We ran LAK on rhombohedral MoNbS$_{4}$ [R3m] and found that its D(E) averaged from about 0.2 eV below to about 0.2 eV above E$_{F}$ is 0.410 states/eV per atom. When rhombohedral Cu$_{3}$Ni$_{3}$Sn$_{2}$ [R$\bar{3}$m] (at 2.5 GPa) is calculated with DFT-PBE, the D(E) averaged from about 0.2 eV below to about 0.2 eV above E$_{F}$ is 0.426 states/eV per atom. When cubic As$_{2}$Zn$_{3}$ [Pn$\bar{3}$m] (at 4 GPa) is calculated with PW91 (remark: doubtful), the D(E) averaged from about 0.2 eV below to about 0.2 eV above E$_{F}$ is 0.140 states/eV per atom. We ran r2SCAN+rVV10 on cubic HgLi$_{3}$ [Pm$\bar{3}$m] and found that its D(E) averaged from about 0.2 eV below to about 0.2 eV above E$_{F}$ is 0.342 states/eV per atom and its mean magnitude of the group velocity on the Fermi surface is 8.820 10⁵ m/s. When orthorhombic AgCoGaSb [Pmn2$_{1}$] is calculated with DFT-r2SCAN, the D(E) averaged from about 0.2 eV below to about 0.2 eV above E$_{F}$ is 0.548 states/eV per atom. When ErRh3C [Pm-3m] is calculated with LDA+U (remark: doubtful), the D(E) averaged from about 0.2 eV below to about 0.2 eV above E$_{F}$ is 0.146 states/eV per atom and the spin polarization near the Fermi level is -0.44 %. When fluorite-type PtSn2 [Fm-3m] is calculated with revPBE+SOC, the D(E) averaged from about 0.2 eV below to about 0.2 eV above E$_{F}$ is 0.360 states/eV per atom and the mean magnitude of the group velocity on the Fermi surface is 8.375 10⁵ m/s. When tetragonal Ca$_{2}$CrO$_{6}$Ti [P4/mmm] is calculated with DFT-PBE, the D(E) averaged from about 0.2 eV below to about 0.2 eV above E$_{F}$ is 0.312 states/eV per atom, the spin polarization near the Fermi level is 99.42 % and the largest atomic spin magnetic moment is 1.826 Bohr magnetons.